When a Br dopant on a Cl site (BrCl) in Cs2NbClI5 (space group I4mm, No. 107) (1 of 4 replaced) is calculated with DFT (LDA), the density of states within about 0.4 eV of the Fermi energy is 0.786 states/eV per atom.
When a Na dopant on a Ca site (NaCa) in CaAgCu4 (space group F-43m, No. 216) (1 of 4 replaced) is calculated with N12, the density of states within about 0.4 eV of the Fermi energy is 0.341 states/eV per atom.
We ran DFT-PBEsol on neutral antisite Ni on the Fe sublattice (NiFe) (site 2 of 2) in FePtNi2 (space group I4/mmm, No. 139) (48-atom supercell) and found that its density of states within about 0.4 eV of the Fermi energy is 0.974 states/eV per atom, its spin polarization P close to the Fermi level is -46.82 %, its net spin magnetization integrated over the cell is 53.6 μ_B and its highest spin magnetic moment among all atomic sites is 3.026 μ_B.
We ran DFT-PBEsol on a Fe dopant on an Ag site (FeAg) in B11 TiAg (space group P4/nmm, No. 129) (1 of 16 replaced) and found that its density of states within about 0.4 eV of the Fermi energy is 0.633 states/eV per atom, its spin polarization P close to the Fermi level is -4.18 %, its net spin magnetization integrated over the cell is 1.193 μ_B and its highest spin magnetic moment among all atomic sites is 1.157 μ_B.
We ran DFT-HSE06 on InSn3Te4 (space group P4/mmm, No. 123) and found that its density of states within about 0.4 eV of the Fermi energy is 0.211 states/eV per atom.
We ran HSEsol on a neutral Zr vacancy (8-fold site) in Ni2Zr3Ge4 (space group C2/m) (27-atom cell) and found that its density of states within about 0.4 eV of the Fermi energy is 0.368 states/eV per atom.
When Ag3Hg (space group Pm-3m, No. 221) is calculated with DFT-r2SCAN, the density of states within about 0.4 eV of the Fermi energy is 0.266 states/eV per atom.
We ran r2SCAN+rVV10 on rutile iridium dioxide and found that its density of states within about 0.4 eV of the Fermi energy is 0.463 states/eV per atom.
When ScTeS2 (space group P21/m, No. 11) is calculated with DFT (LDA) (remark: doubtful), the density of states within about 0.4 eV of the Fermi energy is 0.200 states/eV per atom.
When Ba3Mg2Zn (space group P4/mmm, No. 123) is calculated with mBEEF, the density of states within about 0.4 eV of the Fermi energy is 0.899 states/eV per atom.
We ran N12 on a Zr dopant on a Hf site (ZrHf) (site 2 of 2) in Hf3TiN4 (space group Cmmm, No. 65) (16.7% Zr-doped) and found that its density of states within about 0.4 eV of the Fermi energy is 0.369 states/eV per atom.
When Zr3Al2 (space group P42/mnm, No. 136) is calculated with r2SCAN+SOC, the density of states within about 0.4 eV of the Fermi energy is 0.945 states/eV per atom.
We ran DFT (LDA) on Sc3Sb2Te (space group P63/mmc, No. 194) and found that its density of states within about 0.4 eV of the Fermi energy is 0.417 states/eV per atom.
When a Ge dopant on a Ga site (GeGa) (site 3 of 5) in Ba2Ga7Sn (space group C222, No. 21) (1 of 21 replaced) is calculated with DFT-r2SCAN, the density of states within about 0.4 eV of the Fermi energy is 0.260 states/eV per atom.
We ran DFT-HSE06 on a neutral Ge vacancy in Cu9Zn2Ge (space group P4/mmm) (48-atom cell) and found that its density of states within about 0.4 eV of the Fermi energy is 0.224 states/eV per atom.
We ran r2SCAN+SOC on a neutral Ta-on-Pt antisite (site 2 of 3) in TaRh6Pt5 (space group Cmmm) (36-atom cell) and found that its density of states within about 0.4 eV of the Fermi energy is 0.979 states/eV per atom.
When Sr2Au3AgGa4 (space group C222, No. 21) is calculated with DFT (LDA), the density of states within about 0.4 eV of the Fermi energy is 0.452 states/eV per atom.
We ran DFT-r2SCAN on C substituting for O in corundum-type Ti2O3 (space group R-3c) (1 in 24) (remark: doubtful: the average over energy may be far from the value at the Fermi level itself, and can even change the other way) and found that its density of states within about 0.4 eV of the Fermi energy is 0.403 states/eV per atom.
We ran rVV10 on a neutral S-on-Pt antisite (next to 6 Se) in SnPt2S2Se4 (space group P3m1) (36-atom cell) and found that its density of states within about 0.4 eV of the Fermi energy is 0.209 states/eV per atom.
When a Ni dopant on a Hf site (NiHf) (4-fold site) in Hf3Ge2 (space group P4/mbm, No. 127) (1 of 18 replaced) is calculated with DFT-PBEsol, the density of states within about 0.4 eV of the Fermi energy is 0.646 states/eV per atom.
We ran DFT-r2SCAN on Ta6VRu (space group I4/mmm) and found that its density of states within about 0.4 eV of the Fermi energy is 0.945 states/eV per atom.
We ran DFT (LDA) on Ca5Ge3 (space group I4/mcm, No. 140) and found that its density of states within about 0.4 eV of the Fermi energy is 0.531 states/eV per atom.
We ran DFT-HSE06 on Ba4Ga2O (space group P21/m, No. 11) and found that its density of states within about 0.4 eV of the Fermi energy is 0.615 states/eV per atom.
When an Au dopant on a Cu site (AuCu) in Ni2CuAl3 (space group P4/mmm, No. 123) (1 of 4 replaced) is calculated with BLYP, the density of states within about 0.4 eV of the Fermi energy is 0.292 states/eV per atom.
We ran DFT-PBEsol on SnGe11 (space group R3, No. 146) and found that its density of states within about 0.4 eV of the Fermi energy is 0.083 states/eV per atom.
When the neutral Fe vacancy (VFe) (next to 6 Fe, 3 Nb and 3 Y) in YNb3Fe8 (space group P3m1, No. 156) (36-atom supercell) is calculated with DFT-r2SCAN, the density of states within about 0.4 eV of the Fermi energy is 0.852 states/eV per atom, the spin polarization P close to the Fermi level is 10.04 %, the net spin magnetization integrated over the cell is 45.81 μ_B and the highest spin magnetic moment among all atomic sites is 2.661 μ_B.
We ran DFT (LDA) on neutral antisite Ir on the Pu sublattice (IrPu) in PuIr2 (space group Fd-3m, No. 227) (24-atom supercell) and found that its density of states within about 0.4 eV of the Fermi energy is 2.036 states/eV per atom, its spin polarization P close to the Fermi level is 66.47 %, its net spin magnetization integrated over the cell is 30.8 μ_B and its highest spin magnetic moment among all atomic sites is 4.589 μ_B.
We ran OFR2 on IrGaAl4 (space group I41/amd) and found that its density of states within about 0.4 eV of the Fermi energy is 0.333 states/eV per atom.
We ran DFT-HSE06 on CoPdNi4 (space group P4mm) (remark: doubtful: the cell isn't fully relaxed) and found that its density of states within about 0.4 eV of the Fermi energy is 0.410 states/eV per atom, its spin polarization P close to the Fermi level is -51.65 % and its highest spin magnetic moment among all atomic sites is 2.399 μ_B.
We ran DFT-PBEsol on Ta4IrRuAl6 (space group P-3m1, No. 164) and found that its density of states within about 0.4 eV of the Fermi energy is 0.595 states/eV per atom and its E_mix (ref. Ta2RuAl3 and Ta2IrAl3, both P63/mmc) is -0.307 meV atom⁻¹.
When a Si dopant on a Co site (SiCo) in D019 WCo3 (space group P63/mmc, No. 194) (1 of 18 replaced) is calculated with DFT-r2SCAN, the density of states within about 0.4 eV of the Fermi energy is 0.623 states/eV per atom, the spin polarization P close to the Fermi level is 11.83 %, the net spin magnetization integrated over the cell is 8.706 μ_B and the highest spin magnetic moment among all atomic sites is 1.033 μ_B.
When Ti2Mo4Si5 (space group C2/c, No. 15) is calculated with SG4, the density of states within about 0.4 eV of the Fermi energy is 0.637 states/eV per atom.